Boltzmann equation in r²SCAN, with Tl's mass set to 114.8 gives LiTlPbO4 (lithium thallium lead oxide) (No. 74) (temperature: 300, mass of: Tl, mass: 114.8) a share of the lattice thermal conductivity that is tunnelling between modes at 300 K by the Boltzmann equation in r2SCAN, with one element's mass changed of 12.94 %, a share of the heat-carrying phonons' scattering that is by four-phonon collisions at 300 K by the Boltzmann equation in r2SCAN, with one element's mass changed of 14.0 %, a free path beyond which half of the heat is carried at 300 K by the Boltzmann equation in r2SCAN, with one element's mass changed of 12.0 nm, a lattice thermal conductivity along a at 300 K by the Boltzmann equation in r2SCAN, with one element's mass changed of 3.93 W/(m K), a lattice thermal conductivity along b at 300 K by the Boltzmann equation in r2SCAN, with one element's mass changed of 2.98 W/(m K) and a lattice thermal conductivity along c at 300 K by the Boltzmann equation in r2SCAN, with one element's mass changed of 3.16 W/(m K).

r2SCAN gives MnAl12 (Im-3) a density of 3.04 g/cm³, an energy above competing phases of 3 meV/atom, a cohesive energy of 3.64 eV/atom and a states at Fermi level of 0.28 per eV per atom.

HSE06 gives YSc3O6 (yttrium scandium oxide) (No. 206) a volume of 12.6 Å³ per atom.

r2SCAN gives the (001) surface of Rb2RuO4 (Pnma) a surface energy of 0.24 J/m².